First-principles data

YRh6As4 (P-6m2) by r2SCAN → shear modulus 59.9 GPa, Young's modulus 163 GPa, Poisson ratio 0.36, density 9.77 g/cm³, hydrostatic bulk modulus 194 GPa, universal anisotropy index 0.36
BaHfSb2 (R-3m) by r²SCAN+rVV10 → shear modulus 30.7 GPa, Young's modulus 77.9 GPa, Poisson ratio 0.27, density 7.30 g/cm³, hydrostatic bulk modulus 55.6 GPa, universal anisotropy index 2.2
BaLa2In3 (P4/mmm) by r2SCAN → shear modulus 18.6 GPa, Young's modulus 48.3 GPa, Poisson ratio 0.30, density 6.29 g/cm³, hydrostatic bulk modulus 39.8 GPa, universal anisotropy index 2.5
Ga2AlAsSe3 (Cm) by r²SCAN+rVV10 → shear modulus 29.0 GPa, Young's modulus 72.1 GPa, Poisson ratio 0.24, density 4.71 g/cm³, hydrostatic bulk modulus 46.4 GPa, universal anisotropy index 0.89